Simulation summary

Task: estimate the PET-OMat-S (machine-learned potential) result for I substituting for S in Ga4TeSSe2 (P3m1) (1 in 4) (remark: doubtful: it includes the strain energy of another functional's geometry).
Answer: substitution energy 0.78 eV

Q: What does LDA give for Co2Ni2Cu (10-11) (R-3m, rhombohedral) (8.5 Å film)?
A: The density of states within about 0.2 eV of the Fermi energy is 1.245 states/eV per atom, the spin polarisation near the Fermi level is -72.18 % and the highest spin moment of any atom is 1.779 μ_B.

Q: What does PBE+D3 give for an isolated sheet of MgSn2O3 (C2/m, monoclinic) (1 layer)?
A: The computed bandgap energy is 2.50 eV.

Task: estimate the r²SCAN result for tetragonal rutile VO2 (001) (5.7 Å film).
Answer: work function Φ 5.21 eV
When VO2 (P21/c) is measured, the work function is 4.81 eV.

Q: What does PBEsol give for Sc2AlInO6 (Cm)?
A: The me* is 0.58 mₑ.

Q: What does PBE+D3 give for tetragonal LaC2 (001) (I4/mmm, tetragonal) (6.6 Å film)?
A: The work function Φ is 3.97 eV.

Q: What does PBE give for ordered Mg0.5Hg0.5S (110) (P4/mmm, tetragonal) (8.1 Å film) (remark: doubtful)?
A: The density of states within about 0.2 eV of the Fermi energy is 0.118 states/eV per atom.

Q: What does AM05 give for a substitutional Br impurity at the I site in a sheet of YCI (1 in 8)?
A: The density of states within about 0.4 eV of the Fermi energy is 0.233 states/eV per atom.

Q: What does PBE+D3(BJ) give for Na2Zn (101) (I4/mcm, tetragonal) (6.7 Å film)?
A: The computed bandgap energy is 0.00 eV.

Q: What does PBE give for ordered Hg0.8Zn0.2Se (R3m, rhombohedral)?
A: The a-axis lattice constant is 4.355 Å and the lattice constant c is 53.56 Å.

Q: What does LDA give for alpha-quartz SiO2 (0001) (5.5 Å film)?
A: The E_vac − E_CBM is 5.19 eV.
In the lab, SiO2 (amorphous) shows an electron affinity of 0.9 eV (298 K).

Q: What does LDA give for NbMnGe (10-10) (P-62m, hexagonal) (5.5 Å film)?
A: The density of states within about 0.2 eV of the Fermi energy is 0.925 states/eV per atom, the spin polarisation near the Fermi level is 3.41 % and the highest spin moment of any atom is 2.125 μ_B.

Q: What does PET-OMat-S (machine-learned potential) give for TiCrSe2 (P-3m1, trigonal)?
A: The VRH shear modulus G is 46.19 GPa, the Hill-averaged Young's modulus is 114.0 GPa, the elastic stiffness constant C11 is 114.8 GPa, the elastic stiffness constant C12 is 42.00 GPa, the elastic stiffness constant C13 is 50.76 GPa and the elastic stiffness constant C33 is 131.1 GPa.

Q: What does PBEsol give for Hf2TiN2 (P2/m)?
A: The mass per unit volume is 11.22 g/cm3, the average nearest-neighbor distance is 2.165 Å, the a-axis lattice constant is 5.413 Å, the b-axis length is 3.140 Å, the lattice constant c is 7.719 Å and the β (conventional cell) is 102.4 degrees.

Task: estimate the r²SCAN+D3(BJ)-ATM result for neutral Te on the Hg site (next to 3 Se and 1 Te) in Cd2Hg2SeTe3 (R3m, rhombohedral) (32-atom cell).
Answer: computed E_gap (HOMO-LUMO) 0.187 eV

Task: estimate the SevenNet-l3i5 (machine-learned potential) result for In3P2As (11-20) (P3m1, trigonal) (6.3 Å film).
Answer: specific surface energy 0.53 J/m^2

Q: What does PBE+D3(BJ) give for a neutral Te vacancy defect in moncheite (PtTe2) (27-atom cell, Pt-rich)?
A: The ΔEf is 1.66 eV.

Task: estimate the r²SCAN result for a sheet of Fe3NiS4 (remark: doubtful).
Answer: work function Φ 4.65 eV

Task: estimate the r²SCAN result for SrMgSnZrO6 (I-4, tetragonal) (remark: doubtful: the cell and its end members may not have kept one structure).
Answer: enthalpy of mixing ΔH_mix from the I4/m end members Sr2SnZrO6 and Mg2SnZrO6 -19.46 meV/atom

Q: What does AM05 give for a substitutional C impurity at the N site in WN (P3m1, trigonal) (under +1.2% of biaxial strain in the (0001) plane, 1 in 18) (remark: doubtful: it includes the strain energy of another functional's geometry)?
A: The substitution energy is -0.28 eV.

Task: estimate the PBEsol result for a substitutional Fe impurity at the Ga site (site 1 of 2) in Ga2AlP3 (P3m1, trigonal) (1 in 8).
Answer: a-axis lattice constant 3.832 Å, lattice constant c 9.412 Å, ⟨d⟩ from the doped site to its 4 NNs 2.243 Å and relative change in volume per atom -1.330 %

Q: What does PBEsol give for BeFeNiSi (110) (F-43m, cubic) (7.6 Å film) (remark: doubtful)?
A: The average nearest-neighbor distance is 2.280 Å, the extent of the slab's atomic coordinates along the surface normal is 5.840 Å and the minimum nearest-neighbour distance is 2.244 Å.

Q: What does r²SCAN give for α-LiAlO2 (remark: doubtful: it includes the strain energy of another functional's geometry)?
A: The enthalpy of formation is -3.03 eV/atom.
Experiment gives LiAlO2 (γ, P41212) a formation enthalpy of -1188.7 kJ/mol (298.15 K, solution calorimetry).

Task: estimate the revPBE result for a substitutional P impurity at the S site in ordered PbS0.5Te0.5 (R-3m, rhombohedral) (1 in 7) (remark: doubtful: it includes the strain energy of another functional's geometry).
Answer: substitution energy 1.57 eV